Calculated properties

Within HSE, a substitutional Y atom in alpha-Ge (at the measured lattice, charge 0, spin 1/2, about C3v symmetry, nucleus: Ge with 4 Ge at 2.43 to 2.61 Å and 1 Y at 2.92 Å, 5.68 Å from the atom with the most spin, mean of 3 alike) (remark: this charge is never the stable one; probably depends on the cell's size; sensitive to the k-mesh; the isotropic part lacks core polarization) is found to have a ⁷³Ge hyperfine principal value A1 (ordered by increasing magnitude) of -4.53 MHz, an intermediate-magnitude principal value of the ⁷³Ge hyperfine tensor of -4.69 MHz and a germanium-73 hyperfine interaction along the principal axis of strongest coupling of -10.3 MHz.
Within HSE, Mn on Si's site in zinc-blende SiGe (space group F-43m) (an ordered alloy, charge -2, spin 5/2, about Td symmetry, nucleus: Ge with 4 Si at 2.39 to 2.41 Å, 6.06 Å from the atom with the most spin, mean of 12 alike) (remark: the isotropic part lacks core polarization) is found to have a ⁷³Ge hyperfine principal value A1 (ordered by increasing magnitude) of -0.81 MHz, an intermediate-magnitude principal value of the ⁷³Ge hyperfine tensor of -0.83 MHz and a germanium-73 hyperfine interaction along the principal axis of strongest coupling of -1.09 MHz.
Within HSE, a complex of an O self-interstitial and Ge replacing La in hexagonal La₂O₃ (space group P3̄m1) (charge 0, spin 1/2, about C1 symmetry, nucleus: Ge with 4 O at 1.76 to 1.78 Å, part of the defect, 3.1 Å from the atom with the most spin) (remark: this charge is never the stable one; the isotropic part lacks core polarization) is found to have a ⁷³Ge hyperfine principal value A1 (ordered by increasing magnitude) of 8.76 MHz, an intermediate-magnitude principal value of the ⁷³Ge hyperfine tensor of 9.10 MHz and a germanium-73 hyperfine interaction along the principal axis of strongest coupling of 9.48 MHz.
Mg on Ge's site in α-quartz GeO2 (space group P3121) (charge +1, spin 3/2, about C2 symmetry, nucleus: Ge with 4 O at 1.73 to 1.75 Å, 4.03 Å from the atom with the most spin, mean of 2 alike) was studied in HSE (remark: a lower, rearranged state exists; the ground state is unsure; the isotropic part lacks core polarization), where its ⁷³Ge hyperfine principal value A1 (ordered by increasing magnitude) equals 4.62 MHz, its intermediate-magnitude principal value of the ⁷³Ge hyperfine tensor equals 4.69 MHz and its germanium-73 hyperfine interaction along the principal axis of strongest coupling equals 4.75 MHz.